DFT results

According to PBEsol, Ag<sub>2</sub>VPO<sub>6</sub> [C2/m, #12] (+1% biaxial strain in the (010) plane) has an energy relative to the unstrained cell of 0.814 meV/atom and a mean in-plane stress, positive in tension of 1.041 GPa. At the rVV10 level, Mo<sub>2</sub>CrS<sub>2</sub>Se<sub>4</sub> [P3m1, #156] (-2% biaxial strain in the (0001) plane) (remark: not the ground state; doubtful) shows an energy relative to the unstrained cell of 10.32 meV/atom and a mean in-plane stress, positive in tension of -4.226 GPa. According to r²SCAN, Ga<sub>5</sub>AlP<sub>4</sub>As<sub>2</sub> [P3m1, #156] (-2% uniaxial strain along [11-20]) has an energy relative to the unstrained cell of 3.542 meV/atom and a uniaxial stress, positive in tension of -2.689 GPa. According to LDA, zincblende MgSe [F-43m, #216] (+3% biaxial strain in the (001) plane, other dimensions held) has an energy relative to the unstrained cell of 14.18 meV/atom and a mean in-plane stress, positive in tension of 2.881 GPa. According to MACE-MPA-0 (machine-learned potential), L12 Pt<sub>3</sub>Ni (+4.5% shear strain between [110] and [001]) has an energy relative to the unstrained cell of 8.800 meV/atom and a shear stress of 4.284 GPa. At the PET-MAD-S 1.6 (machine-learned potential) level, Al2PAsO8 [Cmmm] (+2.4% shear strain between [001] and [100]) shows an energy relative to the unstrained cell of 3.712 meV/atom and a shear stress of 5.885 GPa. According to MACE-MPA-0 (machine-learned potential), PdCu<sub>2</sub> [C2/m, #12] (-1.2% uniaxial strain along [100]) has an energy relative to the unstrained cell of 0.524 meV/atom and a uniaxial stress, positive in tension of -1.005 GPa. According to LDA, InGaS2 [R3m] (-1% biaxial strain in the (0001) plane) has an energy relative to the unstrained cell of 1.853 meV/atom and a mean in-plane stress, positive in tension of -1.249 GPa. At the PET-MAD-S 1.6 (machine-learned potential) level, Sc<sub>2</sub>InAl<sub>2</sub>N<sub>5</sub> [R-3m, #166] (-3.6% biaxial strain in the (0001) plane) shows an energy relative to the unstrained cell of 48.23 meV/atom and a mean in-plane stress, positive in tension of -22.11 GPa. At the r²SCAN level, 3C-SiC [F-43m] (+1.5% biaxial strain in the (111) plane) shows an energy relative to the unstrained cell of 8.664 meV/atom and a mean in-plane stress, positive in tension of 8.691 GPa. According to WC, BaNiF6 [R-3m] (-1% uniaxial strain along [1-100]) has an energy relative to the unstrained cell of 0.434 meV/atom and a uniaxial stress, positive in tension of -0.712 GPa. According to PBEsol, Pb<sub>3</sub>O<sub>4</sub> [Pbam, #55] (+1.5% uniaxial strain along [010]) has an energy relative to the unstrained cell of 0.905 meV/atom and a uniaxial stress, positive in tension of 1.140 GPa. At the r²SCAN level, ZrPtGe [F-43m, #216] (-4.5% biaxial strain in the (001) plane) shows an energy relative to the unstrained cell of 55.44 meV/atom and a mean in-plane stress, positive in tension of -10.21 GPa. At the PET-MAD-S 1.6+D3(BJ) (machine-learned potential) level, SiP [C2/m] (+3% uniaxial strain along [010]) shows an energy relative to the unstrained cell of 8.353 meV/atom and a uniaxial stress, positive in tension of 4.310 GPa. At the PBEsol level, Sc<sub>2</sub>S<sub>2</sub>Te [Immm, #71] (+4.5% biaxial strain in the (100) plane) shows an energy relative to the unstrained cell of 32.67 meV/atom and a mean in-plane stress, positive in tension of 4.653 GPa. According to r²SCAN+rVV10, MgCd<sub>4</sub>S<sub>2</sub>Se<sub>3</sub> [R3m, #160] (-4.5% uniaxial strain along [0001]) has an energy relative to the unstrained cell of 10.35 meV/atom and a uniaxial stress, positive in tension of -2.654 GPa. According to Stillinger-Weber (force field), wurtzite ZnS (+2% biaxial strain in the (10-10) plane) has an energy relative to the unstrained cell of 4.515 meV/atom and a mean in-plane stress, positive in tension of 1.818 GPa. At the HSE06 level, YPdP [P6<sub>3</sub>/mmc, #194] (+3% biaxial strain in the (0001) plane, other dimensions held) shows an energy relative to the unstrained cell of 34.99 meV/atom and a mean in-plane stress, positive in tension of 9.259 GPa. According to MACE-MPA-0 (machine-learned potential), Li<sub>5</sub>AgCu<sub>4</sub> [Cmmm, #65] (-2.25% uniaxial strain along [100], other dimensions held) has an energy relative to the unstrained cell of 1.336 meV/atom and a uniaxial stress, positive in tension of -1.361 GPa. At the SCAN level, Si<sub>7</sub>C [Pmm2, #25] (-2.4% uniaxial strain along [010]) shows an energy relative to the unstrained cell of 7.057 meV/atom and a uniaxial stress, positive in tension of -5.494 GPa. According to MS1, Mg6TiO8 [Fm-3m] (-1.5% uniaxial strain along [001]) has an energy relative to the unstrained cell of 1.596 meV/atom and a uniaxial stress, positive in tension of -3.275 GPa. At the r²SCAN level, Zr<sub>3</sub>GeO<sub>8</sub> [I-42m, #121] (+2% biaxial strain in the (110) plane, other dimensions held) shows an energy relative to the unstrained cell of 12.48 meV/atom and a mean in-plane stress, positive in tension of 8.609 GPa. At the LDA level, Rb<sub>2</sub>AuCuSe<sub>2</sub> [C2/m, #12] (+2% uniaxial strain along [001], other dimensions held) shows an energy relative to the unstrained cell of 2.368 meV/atom and a uniaxial stress, positive in tension of 1.133 GPa. According to LDA, MgZrZn [P4/nmm, #129] (+2.4% biaxial strain in the (001) plane) (remark: doubtful) has an energy relative to the unstrained cell of 6.504 meV/atom. According to r²SCAN, YSc<sub>2</sub>InN<sub>4</sub> [Pmm2, #25] (-2% biaxial strain in the (010) plane) has an energy relative to the unstrained cell of 13.36 meV/atom and a mean in-plane stress, positive in tension of -8.682 GPa. According to r²SCAN, BeZn<sub>4</sub>S<sub>3</sub>Te<sub>2</sub> [R3m, #160] (-2% biaxial strain in the (10-10) plane) has an energy relative to the unstrained cell of 6.518 meV/atom and a mean in-plane stress, positive in tension of -2.365 GPa. At the r²SCAN-L level, delafossite CuInO<sub>2</sub> (-0.5% uniaxial strain along [0001]) shows an energy relative to the unstrained cell of 0.390 meV/atom and a uniaxial stress, positive in tension of -1.170 GPa. According to WC, BeGaAlSe<sub>4</sub> [I-4, #82] (-1.6% biaxial strain in the (001) plane) has an energy relative to the unstrained cell of 2.961 meV/atom and a mean in-plane stress, positive in tension of -1.305 GPa. According to PBEsol, ordered Ge<sub>0.6</sub>Si<sub>0.4</sub> [R-3m, #166] (+4.5% biaxial strain in the (0001) plane) has an energy relative to the unstrained cell of 46.00 meV/atom and a mean in-plane stress, positive in tension of 6.871 GPa. According to SevenNet-0 (machine-learned potential), MgInBr2Cl [P4/mmm] (+1% uniaxial strain along [110]) has an energy relative to the unstrained cell of 0.248 meV/atom and a uniaxial stress, positive in tension of 0.278 GPa. At the PBEsol level, ramsdellite TiO<sub>2</sub> (+2.4% biaxial strain in the (100) plane, other dimensions held) shows an energy relative to the unstrained cell of 10.35 meV/atom and a mean in-plane stress, positive in tension of 5.803 GPa. At the PBEsol level, KAlSbH [R3m] (+2% biaxial strain in the (0001) plane) shows an energy relative to the unstrained cell of 5.061 meV/atom and a mean in-plane stress, positive in tension of 1.571 GPa.